Q: What does AM05 give for tetragonal intermetallic PtGaAgZn [P4mm, tetragonal]?
A: The average volume per atom is 15.5 Å³ per atom.